First-principles data

- amorphous SiO2 with 4.1 OH/nm², reaction O-H* + Ru(C6H6)(chd) → O-Ru(C6H6)(chd·H)* (Ru(C6H6)(chd) = (benzene)(1,3-cyclohexadiene)ruthenium) at a full inhibitor layer of bis(dimethylamino)dimethylsilane (bound by SiMe2(NMe2)2 + H* → SiC4H12N* + C2H7N; 2.1 per nm²), 1.45 nm² cell: r2SCAN+rVV10 (remark: one patch of a glass that a learned potential made; the slab has a lower form) r‡(H–C) for the reacting atoms 1.15 angstrom, r‡(Ru–O) for the reacting atoms 3.07 angstrom, r‡(O–H) for the reacting atoms 1.71 angstrom, r‡(Ru–C) for the reacting atoms 2.36 angstrom